Computed values

Q: What does r2SCAN+rVV10 give for Tl₂HBr₃ (C2/c, no. 15)?
A: The energy offset between the first and second valence bands is 0.23 eV.

Task: estimate the r2SCAN+U shifted to the HSE06 gap result for MnTi3Sb2(PO4)6 (P1).
Answer: computed onset–gap separation (E_onset − E_gap) 0.00 eV, direct absorption edge (α = 10 μm⁻¹) 1.52 eV, direct-transition absorption coefficient α(589 nm) 0.00 per μm and theoretical maximum power conversion efficiency of a 0.5 μm thick solar cell from direct absorption 15.5 %

Q: What does DFT (r2SCAN) give for Y₂Pd₃Ge₂ (C2/m, no. 12)?
A: The worst-axis ρ_0λ is 39.0 ×10⁻¹⁶ Ω m².

Q: What does r2SCAN+rVV10 give for CaLaY₂As₄ (P2/m, no. 10)?
A: The electric field gradient V_zz at Ca is 0.09 ×10²¹ V/m², the EFG asymmetry (Ca) is 0.20, the absolute value of eQV_zz/h at the calcium nucleus is 0.086 MHz, the highest NQR transition frequency for Ca is 0.018 MHz, the electric field gradient V_zz at La is 1.19 ×10²¹ V/m² and the EFG asymmetry (La) is 0.77.